Mg4PdGa3 (P4/mmm) by r2SCAN => interband contribution to ε2 at 3 eV 11, interband contribution to ε2 at 5 eV 4.2
Ta6CrRh (I4/mmm, No. 139) by r2SCAN => ρλ along the worst axis 22.6 ×10⁻¹⁶ Ω m²
YGa2Al (Cmcm) by r2SCAN => intraband plasma frequency 3.51 eV, root-mean-square Fermi velocity 6.46 ×10⁵ m/s, product of electrical resistivity ρ and carrier mean free path λ 27.1 ×10⁻¹⁶ Ω m², ωp,min 3.10 eV, ħω_p (max) 3.91 eV, figure of merit ρλ along the optimal transport axis 20.9 ×10⁻¹⁶ Ω m²
ordered Ag3Ga0.25Al0.75 (P4/mmm, No. 123) by r2SCAN => N(EF) 0.28 per eV per atom
SrBe2MnF8 (C2/m) by r2SCAN+U => average volume per atom 13.1 Å^3/atom
Na2IrH5 (Pnma, No. 62) by r2SCAN => energy separation ΔE to the next valence band 0.00 eV
PtTeSe (P3m1, No. 156) by r2SCAN+rVV10 => interband contribution to ε2 at 0.5 eV 13, interband contribution to ε2 at 0.75 eV 25, interband contribution to ε2 at 1 eV 42, interband contribution to ε2 at 1.25 eV 41, interband contribution to ε2 at 1.5 eV 28, interband contribution to ε2 at 2 eV 27
ScAu2Al2 (I4/mmm, No. 139) by r2SCAN => wavelength of the dip in R(λ) 570 nm, reflectance at the dip 54 %
Ta2Ru3Sn2 (R3m, No. 160) by r2SCAN => bulk modulus K 215 GPa
RbSrFe2Br8 (P1, No. 1) by r2SCAN+U+rVV10 => Sr quadrupolar coupling constant CQ (absolute value) 18.6 MHz, highest-frequency Sr NQR line 2.86 MHz
Sc6Mg2CS (Fm-3m, No. 225) by r2SCAN => heat of formation -0.64 eV per atom
Nb2WCr (P4/mmm) by r2SCAN => interband contribution to ε2 at 0.5 eV 66, interband contribution to ε2 at 0.75 eV 53, interband contribution to ε2 at 1 eV 38, interband contribution to ε2 at 1.25 eV 29, interband contribution to ε2 at 1.5 eV 26, interband contribution to ε2 at 2 eV 26